## α-titanium nitride bromide, S incorporated on the N sublattice (S_N), atomic chemical potentials pinned by the products of host decomposition
r2SCAN+rVV10 with HSE06 band edges results
remark: further charges may be stable
formation energy with Fermi level in mid gap: 0.35 eV

## tetragonal AuPt2Ti (space group #123)
r2SCAN results
field gradient Vzz (Au): 14.6 ×10²¹ V/m²
field gradient's asymmetry (Au): 0.00
quadrupole coupling size (Au): 193 MHz
highest NQR line (Au): 96.4 MHz

## Ti5TaO12 (space group C2/m)
r2SCAN+U shifted to the HSE06 gap results
refractive index at 589 nm: 2.05

## ZnGeP2(101) on CuAlSe2(101), coincidence cell 2
r2SCAN+rVV10 with dielectric-dependent hybrid r2SCAN band edges results
remark: this method missed its lab check
valence offset (film less substrate): 0.42 eV
conduction offset (film less substrate): -0.26 eV

## mullite-type Al4Bi2O9
r2SCAN results
hole polaron mass: 6.0 m_e

## BiTeCl/PtO2 bilayer
r2SCAN+rVV10 results
interface dipole: -0.067 eV

## Cd2Os(CN)6 (space group P-31m)
r2SCAN results
field gradient Vzz (Os): -7.23 ×10²¹ V/m²
field gradient's asymmetry (Os): 0.00
quadrupole coupling size (Os): 150 MHz
highest NQR line (Os): 75.1 MHz

## orthorhombic NbNiTe5 (space group #63), n-type conduction
HSE06 + SOC results
Seebeck coefficient at 300 K (doping 1e+18 per cm³): 0 μV/K
Seebeck coefficient at 300 K (doping 1e+19 per cm³): 0 μV/K
Seebeck coefficient at 300 K (doping 1e+20 per cm³): 0 μV/K
Seebeck coefficient at 300 K (doping 1e+21 per cm³): 2 μV/K